Calculated properties

r2SCAN+rVV10 run on chlorine-terminated Ge(001)-2×1 surface, neutral Se atom on Ge's site, 1.28 nm² cell (remark: this method missed its lab check; includes a rearrangement of the surface; other bonds change too) finished: segregation energy from the ninth atomic layer to the top atomic layer (negative if favourable) = -1.22 eV